First-principles data

Q: What does r²SCAN give for monoclinic Zr₂FeAs (space group P2₁/m)?
A: The average volume of zirconium atoms by Bader partitioning is 15.4 Å^3, the average volume of iron atoms by Bader partitioning is 19.0 Å^3 and the average volume of arsenic atoms by Bader partitioning is 22.8 Å^3.

Task: estimate the r2SCAN+rVV10 result for monoclinic Mn₃AlTe₆ (space group Pm).
Answer: D(EF) with spin-orbit interaction 0.35 per eV per atom

Task: estimate the r²SCAN result for PtZnGa2 (space group Cmcm).
Answer: interband ε2 at 0.5 eV 33, interband ε2 at 0.75 eV 39, interband ε2 at 1 eV 49, interband ε2 at 1.25 eV 33, interband ε2 at 1.5 eV 28 and interband ε2 at 2 eV 20

Task: estimate the r²SCAN result for orthorhombic CoRh₆Pt₅ (space group Immm).
Answer: Fermi-level density of states 1.19 per eV per atom

Q: What does r²SCAN give for Sr13Pt2 (space group P-1)?
A: The single-crystal elastic constant C24 is -0.9 GPa, the single-crystal elastic constant C25 is -1.4 GPa, the single-crystal elastic constant C26 is -2.9 GPa, the single-crystal elastic constant C34 is -0.2 GPa, the single-crystal elastic constant C35 is 2.2 GPa and the single-crystal elastic constant C36 is 1.1 GPa.

Q: What does r²SCAN give for tetragonal YInGa₂ (space group P4/mmm)?
A: The resistivity × MFP, worst axis is 14.2 ×10⁻¹⁶ Ω m².

Q: What does r²SCAN give for Pt7CuBi2Sb2 (space group I4/mmm)?
A: The bulk modulus B is 127 GPa.

Q: What does r2SCAN+U give for monoclinic Cs₆Cr₂O₇ (space group P2₁/c)?
A: The total magnetic moment per atom is 0.00 Bohr magnetons per atom.

Q: What does r2SCAN+U give for monoclinic K₂PbNpCl₈ (space group P2/m)?
A: The onset of opposite-spin states below the top of the valence band is 0.04 eV and the spin splitting between the conduction band edges is 0.69 eV.

Task: estimate the r²SCAN result for hexagonal Sc₆FeTe₂ (space group P6̄2m).
Answer: Sc-3d N(EF) per eV per Sc atom 1.02, Fe-3d N(EF) per eV per Fe atom 0.55, Te-5s N(EF) per eV per Te atom 0.004 and Te-5p N(EF) per eV per Te atom 0.042

Q: What does r2SCAN+rVV10 shifted to the HSE06 gap give for triclinic C₃₂H₂₄Br₄N₈O₁₀Zn (space group P1̄)?
A: The direct absorption onset at α = 1 μm⁻¹ is 3.76 eV, the calculated absorption onset relative to the band gap is 0.50 eV, the direct absorption onset at α = 10 μm⁻¹ is 3.83 eV, the absorption coefficient at 589 nm from direct transitions is 0.00 per μm and the ideal solar cell efficiency η (thickness L = 0.5 μm, direct absorption) is 1.3 %.

Q: What does r²SCAN give for monoclinic Li₂ThSnSe₄ (space group P2/m)?
A: The Eg (r2SCAN, no SOC) is 1.01 eV.